Calculated properties

Calculations on delafossite copper indium oxide (+3% [1-100]/[11-20] shear strain) with HSE yield a calculated smallest direct gap of 2.630 eV, an energy relative to the unstrained cell of 2.187 meV/atom and a shear stress of 1.704 GPa.
With HSE, we obtain for CaTeF₆ (space group C2/m) a calculated smallest direct gap of 5.765 eV and a median energy of the optical transitions of 10.30 eV.